First-principles data

Calculations on the (0001) facet of 1T-MnLi₂O₂ (10.5 Å film) with SevenNet-l3i5 (machine-learned potential) yield a surface energy of 0.49 J/m².
With DFT-PBEsol, we obtain for a neutral N vacancy in WC-type NbN (P-6m2) (36-atom cell) a DOS within ~0.4 eV of EF of 0.237 states/eV per atom.
With AM05, we obtain for VTaIn₂O₈ (Amm2, No. 38) (remark: doubtful: it includes the strain energy of another functional's geometry) a formation energy of -2.08 eV per atom.
Calculations on Cd substituting for Al (6-fold site) in sillimanite (Al2SiO5) (Pnma) (1 in 8) with DFT-r2SCAN yield a total spin magnetic moment of the cell of 1 Bohr magnetons and a largest on-site spin moment of 0.206 Bohr magnetons.
With PBE+D3(BJ), we obtain for Se substituting for P in Al2PAs (R3m) (1 in 7) (remark: doubtful: it includes the strain energy of another functional's geometry) a ΔE_sub of 0.72 eV.
Calculations on the (11-20) facet of YLaO₃ (P3m1, No. 156) (5.7 Å film) with DFT-PBE yield a nearest-neighbor distance averaged over all atoms of 2.198 Å, a vertical distance between the film's topmost and bottommost nuclei of 4.379 Å and a minimum nearest-neighbour distance of 2.078 Å.
With DFT (LDA), we obtain for Al₆Co₂RhCu₃ (Cmmm, No. 65) (remark: doubtful) a largest on-site spin moment of 0.000 Bohr magnetons.
With DFT-PBEsol, we obtain for InLiCs₂Cl₆ (Fm-3m, No. 225) a static εr of 12.0.
With DFT-PBEsol, we obtain for a film, in (111) orientation, of Au (about 9 Å thick, with Mo for the outermost Au) (remark: doubtful) a DOS within ~0.2 eV of EF of 0.751 states/eV per atom.
With MACE-MPA-0 (machine-learned potential), we obtain for InAgRbCsBr₆ (F-43m, No. 216) (remark: doubtful: the cell is unstable against strain in DFT) an isotropic shear modulus μ (Hill approximation) of 8.67 GPa, an E_Hill of 22.88 GPa, a Poisson's ratio (Voigt–Reuss–Hill average) of 0.319, an isotropic aggregate VP of 2.737 km s⁻¹, a shear sound speed (polycrystalline) of 1.411 km s⁻¹ and a Debye temperature (elastic) of 143.7 K.
With DFT (LDA), we obtain for the (110) facet of ordered W₀.₅Mo₀.₅N (Pmm2, No. 25) (5.0 Å film) an electron work function of 3.79 eV.
Calculations on the point defect V_Rb× in cubic Rb₂S (24-atom cell) with AM05 yield a total spin magnetic moment of the cell of 0.998 Bohr magnetons and a largest on-site spin moment of 0.137 Bohr magnetons.
With RPBE, we obtain for the (100) facet of ordered Sn₀.₅Si₀.₅ (I-4m2, No. 119) (8.0 Å film) a DOS within ~0.2 eV of EF of 0.429 states/eV per atom.
With PBE+D3(BJ), we obtain for Bi₃SbSe₂STe₃ (Cm, No. 8) an effective mass of electrons of 0.17 mₑ.
Calculations on a two-dimensional structure of As₂S₃ (P-1, No. 2) (2 layers) with DFT (LDA) (remark: doubtful: it includes the strain energy of another functional's geometry) yield a cleavage energy of 0.25 J/m².
With DFT-r2SCAN, we obtain for the point defect Ru_Ir× in IrRu (R-3m, No. 166) (32-atom cell, Ru-rich) (remark: doubtful: it includes the strain energy of another functional's geometry) an E_f of 0.14 eV.
Calculations on the (010) facet of Mo₂NbTi (Imm2, No. 44) (4.4 Å film) with MACE-MPA-0 (machine-learned potential) yield a surface energy of 2.18 J/m².
With DFT-HSE06, we obtain for Si₃GeSn₂ (P3m1, No. 156) a calculated VBM–CBM gap of 0.27 eV.
Calculations on the (100) surface of HfO2 (Pca21) (10.6 Å film) with DFT-PBE yield a surface energy of 1.15 J/m².
Calculations on Y₁₀GdLa (Cm, No. 8) with DFT-r2SCAN (remark: doubtful: it includes the strain energy of another functional's geometry) yield an enthalpy of mixing ΔH_mix from the Amm2 end members GdY₅ and LaY₅ of -8.359 meV/atom.
Calculations on the (110) surface of zinc-blende CuCl (F-43m) (11.2 Å film) with DFT-HSE06 yield an ionization potential (IP) of 6.57 eV.
Calculations on a film, in (11-20) orientation, of ordered Cd₀.₅Hg₀.₅S (about 8 Å thick ({110} on the underlying cubic axes), with Te for the outermost S) with DFT (LDA) yield a calculated VBM–CBM gap of 0.67 eV.
Calculations on the (100) surface of HfTiO4 (Pmma) (5.8 Å film) with WC (remark: doubtful: it includes the strain energy of another functional's geometry) yield a surface energy of 1.00 J/m².
With DFT-PBE, we obtain for ordered FeS₀.₂₅Te₀.₇₅ (Fmm2, No. 42) an a-axis lattice constant of 7.151 Å, a b lattice parameter of 7.155 Å, a c-axis length of 13.88 Å, a theoretical density of 5.970 g/cm³, a nearest-neighbor distance averaged over all atoms of 2.378 Å and an average nearest-neighbor distance around S (CN = 4) of 2.260 Å.